1. NiCo₂Si₂ [P3m1, No. 156]: HSE06 hybrid DFT atomic volume 11 Å³ per atom
2. AgCd₂InO₄ [I-42m, No. 121]: r2SCAN+D4 atomic volume 16 Å³ per atom
3. Cu₂GaAl₂ [P-3m1, No. 164]: r2SCAN+D3(BJ) atomic volume 14 Å³ per atom
4. PbCdSn₂Se₄ [C2/m, No. 12]: r2SCAN+rVV10 atomic volume 26 Å³ per atom